## Ba4SeS3 (space group P2/m)
r2SCAN+rVV10 results
mean Bader charge (Ba): 1.44 e
mean Bader charge (Se): -1.40 e
mean Bader charge (S): -1.45 e

## Cs3PuO4(OH)2·H2O (space group P2_1/c)
r2SCAN+U results
mean Bader charge (Cs): 0.89 e
mean Bader charge (Pu): 2.74 e
mean Bader charge (O): -1.11 e
mean Bader charge (H): 0.59 e

## manganese ruthenium germanide (MnRuGe4) (space group I4/mcm)
DFT (r2SCAN) results
mean Bader charge (Mn): 0.72 e
mean Bader charge (Ru): -0.60 e
mean Bader charge (Ge): -0.03 e

## Na2MgZn2Se4 (space group C2/m)
DFT (r2SCAN) results
mean Bader charge (Na): 0.87 e
mean Bader charge (Mg): 1.68 e
mean Bader charge (Zn): 0.77 e
mean Bader charge (Se): -1.24 e

## BiInAl2S6 (space group C2/c)
DFT (r2SCAN) results
mean Bader charge (Bi): 1.43 e
mean Bader charge (In): 1.49 e
mean Bader charge (Al): 2.35 e
mean Bader charge (S): -1.27 e

## K4AuICl2 (space group P2/m)
r2SCAN+rVV10 results
mean Bader charge (K): 0.83 e
mean Bader charge (Au): -0.80 e
mean Bader charge (I): -0.80 e
mean Bader charge (Cl): -0.86 e

## Sc4AsP2Se (space group P2/m)
DFT (r2SCAN) results
mean Bader charge (Sc): 1.69 e
mean Bader charge (As): -1.70 e
mean Bader charge (P): -1.83 e
mean Bader charge (Se): -1.40 e

## Y-Au-In compound Y4Au5In (space group P4/mmm)
DFT (r2SCAN) results
mean Bader charge (Y): 1.76 e
mean Bader charge (Au): -1.49 e
mean Bader charge (In): 0.41 e

## W-Rh-Ir compound W2RhIr (space group Pmm2)
DFT (r2SCAN) results
mean Bader charge (W): 0.81 e
mean Bader charge (Rh): -0.64 e
mean Bader charge (Ir): -0.98 e

## hafnium silicide (Hf3Si) (space group I4/mmm)
DFT (r2SCAN) results
mean Bader charge (Hf): 0.55 e
mean Bader charge (Si): -1.66 e

## Zr2TaRu3 (space group Cmmm)
DFT (r2SCAN) results
mean Bader charge (Zr): 1.55 e
mean Bader charge (Ta): 1.15 e
mean Bader charge (Ru): -1.41 e

## ScZrRuPd (space group F-43m)
DFT (r2SCAN) results
mean Bader charge (Sc): 1.55 e
mean Bader charge (Zr): 1.55 e
mean Bader charge (Ru): -1.70 e
mean Bader charge (Pd): -1.40 e

## Tl4TeSe5 (space group I4/m)
r2SCAN+rVV10 results
mean Bader charge (Tl): 0.60 e
mean Bader charge (Te): 0.68 e
mean Bader charge (Se): -0.61 e

## Li4Ni3Mn3Te2O16 (space group Cm)
r2SCAN+U results
mean Bader charge (Li): 0.90 e
mean Bader charge (Ni): 1.33 e
mean Bader charge (Mn): 1.89 e
mean Bader charge (Te): 3.37 e
mean Bader charge (O): -1.25 e

## scandium germanide (Sc5Ge4) (space group Pnma)
DFT (r2SCAN) results
mean Bader charge (Sc): 1.51 e
mean Bader charge (Ge): -1.89 e

## iron vanadium oxide (FeV3O8) (space group C2)
r2SCAN+U results
mean Bader charge (Fe): 1.92 e
mean Bader charge (V): 2.24 e
mean Bader charge (O): -1.08 e

## yttrium sulfide (Y2S) (space group P4/nmm)
r2SCAN+rVV10 results
mean Bader charge (S): -1.74 e

## ordered Cs0.5Rb1.5O (space group Pn-3m)
r2SCAN+rVV10 results
mean Bader charge (Cs): 0.70 e
mean Bader charge (Rb): 0.76 e
mean Bader charge (O): -1.49 e

## scandium aluminum oxide (Sc3AlO6) (space group R-3)
DFT (r2SCAN) results
mean Bader charge (Sc): 2.09 e
mean Bader charge (Al): 2.59 e
mean Bader charge (O): -1.48 e

## Ca-Rh-Sn compound CaRh2Sn2 (space group I4/mmm)
DFT (r2SCAN) results
mean Bader charge (Ca): 1.45 e
mean Bader charge (Rh): -0.76 e
mean Bader charge (Sn): 0.03 e

## Ag3(PO4)2 (space group P-1)
DFT (r2SCAN) results
mean Bader charge (Ag): 1.11 e
mean Bader charge (P): 3.85 e
mean Bader charge (O): -1.38 e

## Cr2TiO5 (space group Cmcm)
r2SCAN+U results
mean Bader charge (Cr): 1.89 e
mean Bader charge (Ti): 2.36 e
mean Bader charge (O): -1.23 e

## Pd-Ag-Zn compound PdAg2Zn6 (space group P-62m)
DFT (r2SCAN) results
mean Bader charge (Pd): -0.65 e
mean Bader charge (Ag): -0.38 e
mean Bader charge (Zn): 0.24 e

## Ti4AuZn3 (space group Pmma)
DFT (r2SCAN) results
mean Bader charge (Ti): 1.07 e
mean Bader charge (Au): -1.86 e
mean Bader charge (Zn): -0.81 e

## sodium magnesium nickel oxide (Na4MgNi4O10) (space group P1)
r2SCAN+U results
mean Bader charge (Na): 0.87 e
mean Bader charge (Mg): 1.74 e
mean Bader charge (Ni): 1.47 e
mean Bader charge (O): -1.11 e

## calcium cobalt ruthenium oxide (CaCoRuO6) (space group P312)
r2SCAN+U results
mean Bader charge (Ca): 1.68 e
mean Bader charge (Co): 1.59 e
mean Bader charge (Ru): 2.33 e
mean Bader charge (O): -0.93 e

## ScHf2Ru3 (space group P4/mmm)
DFT (r2SCAN) results
mean Bader charge (Sc): 1.52 e
mean Bader charge (Hf): 1.56 e
mean Bader charge (Ru): -1.55 e

## Pd-Pt-Cu compound Pd6Pt3Cu (space group P2_1/m)
DFT (r2SCAN) results
mean Bader charge (Pd): 0.03 e
mean Bader charge (Pt): -0.15 e
mean Bader charge (Cu): 0.28 e

## LaCe2PbSn6 (space group Cmmm)
DFT (r2SCAN) results
mean Bader charge (La): 1.33 e
mean Bader charge (Ce): 1.32 e
mean Bader charge (Pb): -0.37 e
mean Bader charge (Sn): -0.60 e

## cesium gold chloride (Cs4AuCl3) (space group Cmmm)
r2SCAN+rVV10 results
mean Bader charge (Cs): 0.83 e
mean Bader charge (Au): -0.78 e
mean Bader charge (Cl): -0.85 e

## C10H7Br5O (space group P-1)
r2SCAN+rVV10 results
mean Bader charge (C): 0.10 e
mean Bader charge (H): 0.07 e
mean Bader charge (O): -1.16 e
mean Bader charge (Br): -0.07 e

## BiAlAsO6 (space group P-31c)
DFT (r2SCAN) results
mean Bader charge (Bi): 2.31 e
mean Bader charge (Al): 2.59 e
mean Bader charge (As): 2.90 e
mean Bader charge (O): -1.30 e